Calculated properties

beta-silicon nitride, C_Si-O_i pair, charge -1, spin 1/2, about C1 symmetry, nucleus: Si with 4 N at 1.71 to 1.75 Å, 1.71 Å from the atom with the most spin; DD-PBE0 on HSE06 geometries (remark: this charge is never the stable one; the isotropic part lacks core polarization); isotropic ²⁹Si hyperfine coupling a: 32.9 MHz; axial ²⁹Si hyperfine coupling b (A∥ = a + 2b): -0.80 MHz
silicon, In_Si-C_i pair, charge 0, spin 1/2, about Cs symmetry, nucleus: Si with 4 Si at 2.33 to 2.36 Å, 3.41 Å from the atom with the most spin, mean of 2 alike; r²SCAN on HSE06 geometries (remark: sensitive to the k-mesh; the isotropic part lacks core polarization); isotropic ²⁹Si hyperfine coupling a: -29.7 MHz; axial ²⁹Si hyperfine coupling b (A∥ = a + 2b): -5.57 MHz
4H-silicon carbide (space group P63mc), P_C-H_i pair, 4H polytype, charge +1, spin 1/2, on the hexagonal site of C, about Cs symmetry, nucleus: Si with 3 C at 1.85 Å and 1 P at 2.15 Å, 2.48 Å from the atom with the most spin, mean of 2 alike; r²SCAN on HSE06 geometries (remark: this charge is never the stable one; the isotropic part lacks core polarization); isotropic ²⁹Si hyperfine coupling a: -26.6 MHz; axial ²⁹Si hyperfine coupling b (A∥ = a + 2b): -3.02 MHz